crystal, case, functional, remark, result
aminated m-HfO2(001) with 3.8 bridging NH2/nm² and 3.8 bridging OH/nm², "reaction O-H* + HfCl4 → O-HfCl3* + HCl, 1.06 nm² periodic slab model", rev-vdW-DF2//r2SCAN+rVV10, r2SCAN+rVV10 missed its lab check on barriers; the slab has a lower form, activation barrier (from the adsorbed state) 1.11 eV; transition-state energy (relative to the separated reactants) -0.84 eV
bare Ru(10-10), "reaction Hf(NMe2)4 → C8H23HfN4* + H* (by C-H scission; Hf(NMe2)4 = tetrakis(dimethylamido)hafnium) at a full inhibitor layer of aniline (bound by aniline → C6H6N* + ½ H2; 3.3 per nm²), 0.92 nm² cell", r2SCAN+rVV10, "not checked against measurements; an unconfirmed saddle; crowded by its periodic images; r2SCAN+rVV10's magnetism here may be an artefact; the inhibitors move aside, over an unknown barrier", activation barrier (from the adsorbed state) 1.84 eV
bare Cu(111) surface, "reaction [C4H9S]* + Co(CO)3(NO) → [C4H9S]Co(CO)2(NO)* + CO at a full inhibitor layer of butanethiol (bound by BuSH → C4H9S* + ½ H2; 6.1 per nm²), less one molecule per cell,, 1.48 nm² periodic slab model", r2SCAN+rVV10, -, reacting Co-S distance at the transition state 2.35 Å; reacting Co-C distance at the transition state 2.44 Å
bare W(110) surface, "reaction MoO2(acac)2 → C10H13MoO6* + H* (by C-H scission; MoO2(acac)2 = bis(acetylacetonato)dioxomolybdenum) at a full inhibitor layer of acetic acid (bound by AcOH → C2H3O2* + ½ H2; 7.4 per nm²), less one molecule per cell,, 1.48 nm² surface unit cell, gas-phase pressure of 10 Pa", transition-state theory on rev-vdW-DF2//r2SCAN+rVV10, not checked against measurements; with estimated vibrations, log10 of the rate constant of the reaction from the adsorbed state in s⁻¹ (250 °C) -5.5